amorphous indium zinc oxide with an atomic In:Zn ratio of 1:2, Zn atom (neighbours O at 1.95, 1.96 and 2.03 Å; H at 1.60 Å; nearest metal Zn at 2.69 Å; 1.6 Å from the defect) at interstitial H (charge -1; as H on metal; nearest metals Zn at 1.6 Å, In at 1.8 Å, Zn at 2.4 Å, Zn at 2.9 Å and Zn at 3.1 Å) | r2SCAN (remark: such values missed their lab check; a learned potential made the glass; usually not the lowest form at this charge) | ⁶⁷Zn NMR quadrupolar coupling parameter C_Q -14.6 MHz | quadrupolar asymmetry 0.52
amorphous Ga-Zn oxide (Ga:Zn = 1:1), Zn atom (bonded to 3 O; to 4 O without the defect; 1.72 Å from the defect) at an O vacancy (charge 0; the missing O was bonded to 1 Ga and 2 Zn; nearest metals Ga at 1.5 Å, Zn at 1.6 Å, Zn at 1.7 Å, Zn at 3.5 Å and Zn at 3.6 Å) | HSE06 on r2SCAN geometries (remark: such values missed their lab check; a learned potential made the glass) | ⁶⁷Zn NMR quadrupolar coupling parameter C_Q -15.1 MHz
amorphous gallium zinc oxide with an atomic Ga:Zn ratio of 1:5, Zn atom (bonded to 4 O; 3.19 Å from the defect) at an O vacancy (charge +2; the missing O was bonded to 1 Ga and 3 Zn; nearest metals Zn at 1.8 Å, Zn at 2.1 Å, Zn at 2.3 Å, Ga at 2.5 Å and Zn at 3.2 Å) | HSE06 on r2SCAN geometries (remark: such values missed their lab check; a learned potential made the glass) | ⁶⁷Zn NMR quadrupolar coupling parameter C_Q 36.0 MHz
amorphous indium zinc oxide with an atomic In:Zn ratio of 1:5, Zn atom (bonded to 4 O; 3.93 Å from the defect) at an O vacancy (charge +2; the missing O was bonded to 4 Zn; nearest metals Zn at 2.0 Å, Zn at 2.1 Å, Zn at 2.3 Å, Zn at 2.5 Å and Zn at 3.3 Å) | LAK on r2SCAN geometries (remark: such values missed their lab check; a learned potential made the glass; includes a lasting rearrangement of the glass) | ⁶⁷Zn NMR quadrupolar coupling parameter C_Q -27.1 MHz
amorphous In-Ga-Zn oxide (In:Ga:Zn = 1:3:6), Zn atom (bonded to 4 O; 3.64 Å from the defect) at an O vacancy (charge +2; the missing O was bonded to 1 Ga and 3 Zn; nearest metals Zn at 1.7 Å, Ga at 2.3 Å, Ga at 2.6 Å, Zn at 2.8 Å and Zn at 2.8 Å) | HSE06 on r2SCAN geometries (remark: such values missed their lab check; a learned potential made the glass; includes a lasting rearrangement of the glass; the sign means little, as η is near 1) | ⁶⁷Zn NMR quadrupolar coupling parameter C_Q 30.8 MHz
amorphous Ga-Zn oxide (Ga:Zn = 1:2), Zn atom (bonded to 4 O; 3.62 Å from the defect) at interstitial H (charge -1; as a hydroxyl; nearest metals Ga at 2.3 Å, Zn at 2.4 Å, Ga at 2.6 Å, Ga at 2.7 Å and Zn at 2.8 Å) | HSE06 on r2SCAN geometries (remark: such values missed their lab check; a learned potential made the glass; it may ionize in a larger cell; metals trap two of the electrons, and in HSE06 such forms are almost never as stable as charge +1) | ⁶⁷Zn NMR quadrupolar coupling parameter C_Q 16.2 MHz